DFT results

We ran HSE06 on triclinic CoO₄₈Rh₈Sr₇Te₈ (P1) and found that its computed E_gap is 1.6 eV.